BaMo2O6Pb in Fm-3m, No. 225 by WC (remark: doubtful: it includes the strain energy of another functional's geometry) → mixing energy relative to BaMoO3 and PbMoO3 in the Pm-3m structure -1.157 meV/atom